Calculated properties

According to HISS, the (001) surface of Sr3MgIn in Cmcm (5.8 Å film) has a near-Fermi-level density of states (DOS, window half-width ≈ 0.2 eV) of 0.657 states/eV per atom.